First-principles data

an O vacancy with added N near the interface of amorphous HfO2 on amorphous In2O3, 1.0 Å into the amorphous HfO2 from interface 1 by HSE (remark: one site in one model; a lower structure may be missing; the defect moves or rebonds away from this site; includes a wider rearrangement of the stack; not checked against measurements) -> energy gain on capture of a free N atom (positive if bound), Fermi level at the a-In2O3 valence band maximum 7.51 eV, Eb(N) at EF = midgap of a-In2O3 (vs. free N atom, Eb > 0 means bound) 4.45 eV
amorphous indium gallium oxide with an atomic In:Ga ratio of 3:1, O atom (neighbours Ga at 1.86 Å (which has 5 O), Ga at 1.87 Å (5 O), In at 2.18 Å (5 O); 3.97 Å from the defect) at interstitial H (charge -1; as H on metal; nearest metals In at 1.8 Å, In at 1.9 Å, Ga at 2.8 Å, In at 3.1 Å and In at 3.4 Å) by r²SCAN ΔSCF (remark: not checked against measurements; a learned potential made the glass; usually not the lowest form at this charge; without the cell's charged background, about 0.2 eV higher per unit of positive charge) -> ΔBE(O 1s) relative to the O mean in the defect-free film 0.25 eV
amorphous indium zinc oxide with an atomic In:Zn ratio of 1:1, O atom (bonded to 4 In; 3.13 Å from the defect) at an O vacancy (charge 0; the missing O was bonded to 3 In; nearest metals In at 2.0 Å, In at 2.3 Å, In at 2.6 Å, Zn at 3.2 Å and Zn at 3.3 Å) by LAK on r²SCAN geometries (remark: such values missed their lab check; a learned potential made the glass; it may ionize in a larger cell) -> C_Q(¹⁷O) -2.61 MHz
gaseous InMe, name: methylindium by binary-encounter-Bethe (BEB) theory on Hartree-Fock orbitals with an ωB97M-V threshold (remark: this method missed its lab check) -> peak electron-impact TICS 7.89 Å²
H-terminated Si(110) except at the reaction site, reaction AsH2C(CH3)3(g) → AsHC(CH3)3* + H* (dissociative adsorption) at two top atoms that face each other across a trough (bare Si and bare Si), 1.25 nm² surface cell by RPBE//r²SCAN+rVV10 (remark: r2SCAN+rVV10 missed its lab check on barriers) -> Ea (relative to the path's starting point) 0.29 eV, apparent activation energy (TS relative to the separated reactants) 0.12 eV, Ea,rev 1.87 eV
gas-phase reaction Zn(Me-amd)2 → Zn(Me-amd) + Me-amd, Me-amd: N,N'-dimethylacetamidinato by a collision-limit estimate on r²SCAN-D4//PBE0-D3(BJ) (remark: not checked against measurements) -> log₁₀ of the upper-bound high-pressure-limit rate coefficient in s⁻¹ at 200 °C -16.6, log₁₀ of the upper-bound high-pressure-limit rate coefficient in s⁻¹ at 300 °C -10.0, log₁₀ of the upper-bound high-pressure-limit rate coefficient in s⁻¹ at 400 °C -5.4
GaSb:Y (F-43m, N_Y = 5.5×10²⁰ cm⁻³, 3.12% of Ga sites), neutral dopants periodically arranged on sites of 3m symmetry, undoped lattice constants from r2SCAN+rVV10 by r²SCAN (remark: another form is close in energy, and other methods may prefer it) -> mean lattice strain Δa/a on cell relaxation 0.162 %, ratio of linear lattice strain to dopant concentration, ε/N 2.95 Å^3
the transition state of the gas-phase protolysis GeH3F + HF → GeH2F2 + H2, singlet path by ωB97X-D3(BJ) -> magnitude of the imaginary vibrational frequency 1087 cm^-1, additional inter-reactant Ge–H bond distance 1.86 Å, order of the additional germanium-hydrogen bond between the two reacting species from Mayer analysis 0.19, Σq_Hirshfeld (atoms of reactant 1) 0.15 e
a-In–Ga–Zn–O with cation ratio In:Ga:Zn = 10:1:1, O atom (bonded to 3 In and 1 Zn; 3.93 Å from the defect) at interstitial H (charge -1; as H on metal; nearest metals Ga at 1.6 Å, In at 2.9 Å, In at 3.1 Å, Zn at 3.2 Å and In at 3.3 Å) by r²SCAN (remark: such values missed their lab check; a learned potential made the glass; the structure isn't a minimum in HSE06; usually not the lowest form at this charge) -> C_Q(¹⁷O) 2.27 MHz, EFG asymmetry parameter η 0.24
hydroxylated hexagonal La2O3(0001) (10.0 OH/nm²), O atom (in C3H8AlO2; bonded to H and Al; accepting an H bond from O) of the adsorbed product of the step O-AlMe(OiPr)* + H2O → O-Al(OH)(OiPr)* + CH4 (earlier: AlMe2(OiPr) monomer binds at O-H and loses Me as CH4), adsorbed at an areal density of 0.83/nm² by r²SCAN ΔSCF on r²SCAN+rVV10 geometries (remark: its lab check passed, but had no case like this; one of several forms of this termination; the surface is metastable, as it has a lower form; the substrate's O line converged slowly; the product may have lower forms) -> initial-state term of ΔEB(O 1s) relative to the substrate line 1.40 eV
second transition state in the aqueous cleavage of the Hf-O bond of Hf(OH)3-OAl(OH)2(H2O) (a cluster model of doped or mixed HfO2) by F⁻, 3 further explicit waters, etchant at 1 mol/L, a path on which the metal first binds the new group; at this point: Hf-O breaks by B3LYP-D4/C-PCM -> r(Hf–O_leaving) 2.893 Å
Te-doped InAlP2 (P4̅m2), 6.25% Te_P, 1.4×10²¹ cm⁻³, chemically ordered alloy, periodic neutral impurities, r2SCAN lattice of the undoped host, spin-orbit coupling neglected by LAK on r²SCAN geometries (remark: not checked against measurements; the sampled k-points may miss some valleys) -> Fermi level position above the CBM (pristine host, same electron density, compensating jellium) 0.355 eV